First-principles data

| formula | case | theory | remark | result |
|---|---|---|---|---|
| a-In-Zn-O (cation ratio In:Zn = 1:2) | Zn atom (bonded to 4 O; 3.55 Å from the defect) at an O vacancy (charge +2; the missing O was bonded to 1 In and 3 Zn; nearest metals Zn at 2.5 Å, In at 2.8 Å, Zn at 2.9 Å, Zn at 3.0 Å and Zn at 3.1 Å) | HSE06 on r2SCAN geometries | such values missed their lab check; a learned potential made the glass; the sign means little, as η is near 1 | C_Q(⁶⁷Zn) -17.3 MHz |
| a-In-Zn-O (cation ratio In:Zn = 1:3) | Zn atom (bonded to 4 O; 3.52 Å from the defect) (the higher in coupling of 2 such) at interstitial H (charge -1; as a hydroxyl; nearest metals Zn at 2.2 Å, Zn at 2.4 Å, Zn at 2.5 Å, Zn at 2.5 Å and Zn at 2.6 Å) | LAK on r2SCAN geometries | such values missed their lab check; a learned potential made the glass; it may ionize in a larger cell; metals trap two of the electrons, and in HSE06 such forms are almost never as stable as charge +1 | C_Q(⁶⁷Zn) 15.8 MHz |
| a-In-Zn-O (cation ratio In:Zn = 1:5) | Zn atom (bonded to 4 O; 3.91 Å from the defect) at an O vacancy holding two H (charge +2; as one H on metal and a hydroxyl; the missing O was bonded to 4 Zn; nearest metals Zn at 1.7 Å, Zn at 2.0 Å, Zn at 2.2 Å, Zn at 2.6 Å and In at 3.1 Å) | LAK on r2SCAN geometries | such values missed their lab check; a learned potential made the glass; includes a lasting rearrangement of the glass | C_Q(⁶⁷Zn) -13.6 MHz |
| a-Ga-Zn-O (cation ratio Ga:Zn = 1:5) | Zn atom (bonded to 4 O; to 3 O without the defect; 3.49 Å from the defect) at an O vacancy (charge 0; the missing O was bonded to 2 Ga and 1 Zn; nearest metals Ga at 1.6 Å, Ga at 1.8 Å, Zn at 2.5 Å, Zn at 3.0 Å and Zn at 3.4 Å) | HSE06 on r2SCAN geometries | such values missed their lab check; a learned potential made the glass; the sign means little, as η is near 1 | C_Q(⁶⁷Zn) -41.2 MHz |
| amorphous Ga-Zn oxide (Ga:Zn = 2:1) | Zn atom (bonded to 4 O; 3.44 Å from the defect) at an O vacancy (charge 0; the missing O was bonded to 2 Ga and 1 Zn; nearest metals Ga at 1.6 Å, Zn at 1.8 Å, Ga at 2.3 Å, Ga at 2.5 Å and Zn at 3.4 Å) | DFT-r2SCAN | such values missed their lab check; a learned potential made the glass | C_Q(⁶⁷Zn) -24.3 MHz; quadrupolar asymmetry 0.39 |
| a-Ga-Zn-O (cation ratio Ga:Zn = 1:1) | Zn atom (bonded to 4 O; 2.92 Å from the defect) at an O vacancy (charge +2; the missing O was bonded to 1 Ga and 3 Zn; nearest metals Ga at 2.1 Å, Zn at 2.7 Å, Zn at 2.8 Å, Zn at 2.9 Å and Ga at 3.2 Å) | DFT-r2SCAN | such values missed their lab check; a learned potential made the glass; includes a lasting rearrangement of the glass; the sign means little, as η is near 1 | C_Q(⁶⁷Zn) 19.7 MHz; quadrupolar asymmetry 0.95 |
| a-Ga-Zn-O (cation ratio Ga:Zn = 1:2) | Zn atom (bonded to 4 O; 3.89 Å from the defect) at an O vacancy (charge 0; the missing O was bonded to 1 Ga and 2 Zn; nearest metals Zn at 1.6 Å, Zn at 1.6 Å, Ga at 1.6 Å, Zn at 3.3 Å and Zn at 3.4 Å) | HSE06 on r2SCAN geometries | such values missed their lab check; a learned potential made the glass | C_Q(⁶⁷Zn) 24.5 MHz |
| In-Ga-Zn oxide (amorphous, 1:1:4 metal atomic ratio) | Zn atom (bonded to 4 O; to 5 O without the defect; 2.48 Å from the defect) at an O vacancy (charge +2; the missing O was bonded to 1 Ga and 3 Zn; nearest metals Ga at 1.8 Å, Zn at 2.0 Å, Zn at 2.3 Å, Zn at 2.5 Å and Ga at 2.9 Å) | HSE06 on r2SCAN geometries | such values missed their lab check; a learned potential made the glass; the sign means little, as η is near 1 | C_Q(⁶⁷Zn) -23.9 MHz |
| amorphous In-Zn oxide (In:Zn = 1:1) | Zn atom (bonded to 4 O; 3.95 Å from the defect) at interstitial H (charge -1; as a hydroxyl; nearest metals In at 2.2 Å, Zn at 2.3 Å, Zn at 2.3 Å, Zn at 2.5 Å and Zn at 2.8 Å) | DFT-r2SCAN | such values missed their lab check; a learned potential made the glass; it may ionize in a larger cell; metals trap two of the electrons, and in HSE06 such forms are almost never as stable as charge +1 | C_Q(⁶⁷Zn) 32.7 MHz; quadrupolar asymmetry 0.49 |
| In-Ga-Zn oxide (amorphous, 1:3:6 metal atomic ratio) | Zn atom (bonded to 4 O at 1.90 to 2.05 Å), defect-free, quenched sample 5 | HSE06 on r2SCAN geometries | such values missed their lab check; a learned potential made the glass; the sign means little, as η is near 1 | C_Q(⁶⁷Zn) 18.1 MHz |
| amorphous In-Ga-Zn oxide (In:Ga:Zn = 1:1:2) | Zn atom (bonded to 4 O; 3.12 Å from the defect) at an O vacancy with one H 3.1 Å away (charge -1; as H on metal; the missing O was bonded to 1 In, 1 Ga and 2 Zn; the metals nearest to the vacant site are In at 1.7 Å, In at 2.1 Å, Zn at 2.2 Å, Ga at 2.7 Å and Zn at 3.2 Å) | HSE06 on r2SCAN geometries | such values missed their lab check; a learned potential made the glass; metals trap two of the electrons, and in HSE06 such forms are almost never as stable as charge +1; includes a lasting rearrangement of the glass | C_Q(⁶⁷Zn) -16.6 MHz |
| In-Ga-Zn oxide (amorphous, 2:1:3 metal atomic ratio) | Zn atom (neighbours O at 1.99, 2.02 and 2.06 Å; H at 1.61 Å; nearest metal Zn at 2.69 Å; 1.61 Å from the defect) at an O vacancy holding one H (charge -1; as H on metal; the missing O was bonded to 2 In and 2 Zn; nearest metals In at 1.4 Å, In at 2.3 Å, Zn at 2.4 Å, Zn at 3.1 Å and Zn at 3.1 Å) | DFT-r2SCAN | such values missed their lab check; a learned potential made the glass; it may ionize in a larger cell; metals trap two of the electrons, and in HSE06 such forms are almost never as stable as charge +1 | C_Q(⁶⁷Zn) -20.0 MHz; quadrupolar asymmetry 0.75 |